- LaAl₃O₆ (lanthanum aluminum oxide) (P3m1): r²SCAN theoretical Eg^dir 2.994 eV
- 2H-tungsten(IV) telluride (P6₃/mmc): HSE theoretical Eg^dir 1.254 eV